Calculated properties

LDA gives a (1 1 0) slab of monoclinic Y2V2O7 (C2/m, No. 12) (16.0 Å thick) a magnetic moment per atom of 0.18 μ_B/atom.
GAM predicts that a (1 0 0) slab of monoclinic TlCuBiCl6 (C2, No. 5) (3.5 Å thick) has a magnetic moment per atom of 0.11 μ_B/atom.
r²SCAN predicts that a (001) film of FeCoNi (about 11 Å thick (on the ordered crystal's own axes), with Mn for the outermost Fe) has a magnetic moment per atom of 1.87 μ_B/atom.
GGA-PBEsol gives tetragonal Mn3Fe4 (I4/mmm, No. 139) a magnetic moment per atom of 1.57 μ_B/atom.
HSE predicts that a 2D form of monoclinic NiBi2F8 (C2/m, No. 12) (2-layer) (remark: not the ground state) has a magnetic moment per atom of 0.18 μ_B/atom.
HSE gives the (110) surface of Ru2CoCuAl4 (P4mm) (6.3 Å film) a magnetic moment per atom of 0.11 μ_B/atom.
LDA predicts that a (0001) surface slab of iron (about 8 Å thick, with nickel in place of the outermost iron) has a magnetic moment per atom of 1.40 μ_B/atom.
HSEsol gives a (1 1 0) slab of tetragonal MnFe2CoNi2 (P4mm, No. 99) (6.9 Å thick) a magnetic moment per atom of 2.26 μ_B/atom.
HSE gives orthorhombic Fe3PtNi4 (Cmmm, No. 65) a magnetic moment per atom of 1.63 μ_B/atom.
r²SCAN+rVV10 gives trigonal MnPdPtO6 (P312, No. 149) a magnetic moment per atom of 0.33 μ_B/atom.
GGA-PBEsol predicts that a (1 0 0) slab of perovskite GdTiO3 (5.6 Å thick) has a magnetic moment per atom of 1.20 μ_B/atom.
HSEsol gives a (1 1 0) slab of CsCl-type uranium arsenide (7.3 Å thick) a magnetic moment per atom of 1.52 μ_B/atom.
GGA-PBEsol gives the (100) surface of BaCoGe (P4/nmm) (14.0 Å film) a magnetic moment per atom of 0.02 μ_B/atom.
PBEsol+SOC predicts that cubic Fe7InN2 (Fm-3m, No. 225) has a magnetic moment per atom of 1.54 μ_B/atom.
mBEEF gives tetragonal Fe5Si2Ge (I4/mmm, No. 139) a magnetic moment per atom of 0.50 μ_B/atom.
mBEEF gives a (11-20) slab of trigonal potassium chromium disulfide (P-3m1, No. 164) (5.4 Å thick) a magnetic moment per atom of 0.58 μ_B/atom.
LDA gives a (001) surface slab of MgY2Se3 (ca. 9 Å thick, in the ordered crystal's own setting, outermost Y sites occupied by Dy) a magnetic moment per atom of 1.45 μ_B/atom.
r²SCAN predicts that the (11-20) surface of MoMnGaC (P-3m1) (5.9 Å film) has a magnetic moment per atom of 0.74 μ_B/atom.
r²SCAN+rVV10 gives a (0 0 1) slab of clinopyroxene NaFeGe2O6 (10.5 Å thick) (remark: not the ground state) a magnetic moment per atom of 0.50 μ_B/atom.
GGA-PBEsol predicts that a (1 0 0) slab of tetragonal terbium oxychloride (P4/nmm, No. 129) (5.8 Å thick) has a magnetic moment per atom of 2.00 μ_B/atom.
HISS predicts that monoclinic VNbO4 (C2/m, No. 12) has a magnetic moment per atom of 0.33 μ_B/atom.
GGA-PBEsol gives tetragonal Cs2ReFBr5 (I4mm, No. 107) (remark: not the ground state) a magnetic moment per atom of 0.33 μ_B/atom.
HSEsol predicts that a (11-20) slab of hexagonal CoCu2 (P-6m2, No. 187) (4.9 Å thick) has a magnetic moment per atom of 0.68 μ_B/atom.
r²SCAN+rVV10 predicts that orthorhombic TiMnSb (Pnma, No. 62) (remark: doubtful) has a magnetic moment per atom of 0.68 μ_B/atom.
GGA-PBEsol predicts that tetragonal Nb5Cr4Fe (P4/mmm, No. 123) has a magnetic moment per atom of 0.04 μ_B/atom.
LDA predicts that the (0001) surface of CrAl3 (P63/mmc) (9.1 Å film) has a magnetic moment per atom of 0.30 μ_B/atom.
HSE predicts that a (1 0 0) slab of tetragonal BaMn2PAs (I4mm, No. 107) (7.6 Å thick) has a magnetic moment per atom of 1.52 μ_B/atom.
GGA-PBEsol gives a (110) surface slab of HfTiMnRh (~9 Å thick) a magnetic moment per atom of 0.22 μ_B/atom.
r²SCAN gives a (1 0 0) slab of monoclinic Mn2Fe3Ni2 (C2/m, No. 12) (4.9 Å thick) (remark: not the ground state) a magnetic moment per atom of 2.39 μ_B/atom.
HSE12s predicts that a (10-10) slab of hexagonal Mn3Ga (P6_3/mmc, No. 194) (13.2 Å thick) (remark: not the ground state; doubtful: the cells may be in different spin or electronic states, so their differences needn't come from the stated change) has a magnetic moment per atom of 2.84 μ_B/atom.
HSE gives Y3UBi4 (Pm-3m) a magnetic moment per atom of 0.38 μ_B/atom.
HISS predicts that the (101) surface of Hf4ZrCo5 (P4/mmm) (9.2 Å film) has a magnetic moment per atom of 0.39 μ_B/atom.